Simulation summary

a shorted capacitor of polar (Pca21) Hf0.5Zr0.5O2 (001) between Mo(110) electrodes, 8 cation planes thick, ordered alloy, bcc Mo strained to fit the film, abrupt single-domain model, polarization counted from cubic fluorite, with Ti in place of all the outermost cations at its top interface, polarized toward the top interface / PBEsol on r²SCAN+rVV10 geometries (remark: not checked against measurements) / change in conduction band offset at the top electrode relative to the stoichiometric interface: 0.53 eV
amorphous multicomponent oxide with In, Ga and Zn cations in a mole ratio of 4:1:1, hydroxyl's H at interstitial H (charge +1) / DFT (r2SCAN) (remark: such values missed their lab check, which had only other elements; a learned potential made the glass; some sites aren't minima in HSE06; some sites include a lasting rearrangement of the glass) / mean abs(C_Q) for ²H over 16 sites: 0.221 MHz / ²H quadrupole coupling e²qQ/h (C_Q), smallest magnitude among 16 sites: 0.138 MHz / max. absolute ²H QCC (C_Q, 16 sites): 0.283 MHz / SD (1σ) of abs(C_Q) for ²H over 16 sites: 0.043 MHz / size of the quadrupole coupling C_Q of ²H (mean over the 3 sites where its O is bonded to 2 In): 0.218 MHz / mean magnitude of the ²H quadrupolar coupling constant C_Q over the 5 sites whose O is bonded to 2 In and 1 Zn: 0.213 MHz